Simulation summary

Within r2SCAN, monoclinic AgAs2CuNa4 [C2/m] is found to have a distance to the next valence band of 0.14 eV.

Mg3VI8 [R-3m] was studied in r2SCAN+U+rVV10, where its sizes of spin moments (with spin-orbit coupling, V) equals 2.70 μB.

rhombohedral CH6F6N3P [R-3m] was studied in r2SCAN+rVV10 shifted to the HSE06 gap, where its refractive index at 589 nm (across c) equals 1.53 and its refractive index at 589 nm (along c) equals 1.40.

triclinic CrNi2Se4 [P-1] was studied in r2SCAN, where its mean Bader basin volume (Ni) equals 11.3 Å³, its mean Bader basin volume (Cr) equals 10.5 Å³ and its mean Bader basin volume (Se) equals 23.7 Å³.